Computed values

Calculations on the recoil ejection of GeF from the surface of initially bare Ge(100), with buckled dimers (p(2×2)), then modified (added F: 1.6 per nm²) (kick along the outward normal to the group GeF as a whole, which has 3 Ge-Ge bonds to the surface and whose Ge lies 1.68 Å below the highest atom, 1.28 nm² cell at 0 K, one trajectory after a recoil of 5.713 eV) with r2SCAN molecular dynamics yield a net rise of the GeF over the first 15.78 fs of 0.53 Å, a net rise of the GeF over the first 33.19 fs of 1.05 Å, a net rise of the GeF over the first 52.72 fs of 1.52 Å, a net rise of the GeF over the first 75.6 fs of 2.01 Å, a net rise of the GeF over the first 105.02 fs of 2.55 Å and a net rise of the GeF over the first 134.44 fs of 3.00 Å.